alpha-quartz SiO2 (space group P3221), Al on Si's site next to Ge on Si's site, net spin 2 μB at charge +1 and 1 μB at charge 0, in a metastable form at charge +1
functional: DFT-r2SCAN
remark: the pair isn't bound at some charges; one charge would lose its carrier to a band; depends on the cell's size; such barriers missed their lab check, and real ones can be far lower
classical hole trapping barrier from configuration-coordinate potential energy curves, defect charge 0 before capture: 0.23 eV

NH/TiN(111) (1 ML, bulk-continuation N sites), F atom (bonded to Ti of the surface; one of 2 alike) of reacted XeF2 (split into Xe (with no bond to the surface) and 2 × F (on Ti)), coverage = 1.08/nm2
functional: PBEsol ΔSCF on r2SCAN+rVV10 geometries
remark: its lab check passed, but had no case like this; an idealized termination; other products may be lower
F 1s binding energy (referenced to the Fermi level, calibrated to one measured line): 683.89 eV

rutile SnO₂, Va_Sn defect, N↑ − N↓ equivalent to 2 μB at q = -2 and 1 μB at q = -3
functional: DFT-r2SCAN
remark: one charge is never the lowest (negative U); such barriers missed their lab check, and real ones can be far lower
classical e⁻ capture barrier (CCD curve crossing, q_initial = -2): 0.04 eV
Marcus barrier for electron capture in charge state -2: 0.01 eV

anatase (TiO₂), Va_Ti defect, N↑ − N↓ equivalent to 2 μB at q = 0 and 1 μB at q = -1, higher-lying local minimum at q = -1
functional: HISS
remark: one charge is never the lowest (negative U); the host also self-traps holes; such values missed their lab check
vertical emission energy for recombination of a valence band hole with the defect in charge state -1: 0.82 eV

TiAl3 (space group I4/mmm), Bi on Ti's site, rich limits set by the pure elements or spontaneous vacancies, ignoring other compounds
functional: DFT-r2SCAN
remark: not checked against measurements
Bi impurity formation energy in the Ti-rich limit, referenced to bulk Bi: 4.44 eV
Bi impurity formation energy in the Al-rich limit, referenced to bulk Bi: 2.70 eV

Cp_ad → CHCHCHCHCH_ad reaction on the (100) face of Ir
functional: optB88-vdW//rev-vdW-DF2
remark: not checked against measurements
surface reaction energy ΔE, each adsorbate in its own cell: 0.36 eV

Al(CH₃)₃(a) + WOF₄(a) → Al(CH₃)₃F(a) + WOF₃(a) on a W(110) surface
functional: rev-vdW-DF2
remark: this method missed its lab check; further bonds break past the saddle
activation energy relative to the separately adsorbed reactants: 0.21 eV

reaction Cu(Me-amd)* → Cu* + Me-amd* on Al-terminated θ-CuAl2(001) precovered with 2.7 CH3CH(CH2)CH3 per nm², 1.46 nm² cell, Me-amd: N,N'-dimethylacetamidinate
functional: r2SCAN+rVV10//rev-vdW-DF2
remark: the same calculation in rev-vdW-DF2 missed its lab check on clean surfaces' barriers; the saddle has no imaginary mode on a rigid slab; the surface itself rearranges; the search may have missed a lower arrangement of the layer
transition-state energy referenced to the vapour-phase reactant: -4.92 eV